DFT results

Calculations on zinc-blende SiGe (F-43m) with PBEsol yield an average volume per atom of 21 Å^3/atom.
Calculations on a neutral In vacancy in InGa2P2As (Cm) (36-atom cell, from the pure elements) with PBEsol yield a ΔE_f of 3.8 eV.